Crystal  Symmetry  Functional  Result
CoCuAs  P4/nmm  r²SCAN  resistivity times mean free path along worst axis 16.3 ×10⁻¹⁶ Ω m²; spin polarisation of current 46 %
Ba3MgIn  Cmcm  r²SCAN  shear modulus 10.1 GPa; Young's modulus 24.6 GPa; Poisson ratio 0.22; density 4.07 g/cm³; hydrostatic bulk modulus 14.5 GPa; universal anisotropy index 0.53